Computed values

Mn2Fe3Al4 [P-3m1] was studied in r2SCAN, where its largest atomic moment equals 3.29 μB, its magnetisation equals 1.33 T, its size of the spin polarisation at Fermi level equals 31 % and its lead of parallel spins over the best other order equals 73 meV per magnetic atom.

Within r2SCAN, Ba$_{2}$CuO$_{2}$Se [P4/mmm, No. 123] is found to have a largest atomic moment of 0.47 μB, a magnetisation of 0.00 T and a lead of parallel spins over the best other order of -47 meV per magnetic atom.